First-principles data

monoclinic TlZnAsO4 in P21; r2SCAN; elastic modulus c46: 1.1 GPa